{"compound": "additional Br atom in a-Ta₂N", "system": "in one cell, at the highest saddle of the easiest endless path, with nearby atoms Ta 2.53, Ta 2.59, Ta 2.61, Ta 2.64, Ta 2.72, Ta 2.78, Ta 2.84 Å away", "method": "r²SCAN", "remark": "a learned potential made the glass; no mode is imaginary here, as the unstable one also moves the host", "vibrational frequency of Br in the fixed host (lowest of three modes) [cm⁻¹]": 136, "vibrational frequency of Br in the fixed host (middle of three modes) [cm⁻¹]": 171, "vibrational frequency of Br in the fixed host (highest of three modes) [cm⁻¹]": 223}
{"compound": "additional Br atom in a-Ti₃₅Si₂₂N₄₃", "system": "in one cell, at the highest saddle of the easiest endless path, with nearby atoms Ti 2.40, Ti 2.42, Ti 2.44, N 2.57, Ti 2.59, N 2.71, Ti 2.74 Å away", "method": "r²SCAN", "remark": "a learned potential made the glass; no mode is imaginary here, as the unstable one also moves the host", "vibrational frequency of Br in the fixed host (lowest of three modes) [cm⁻¹]": 106, "vibrational frequency of Br in the fixed host (middle of three modes) [cm⁻¹]": 236, "vibrational frequency of Br in the fixed host (highest of three modes) [cm⁻¹]": 277}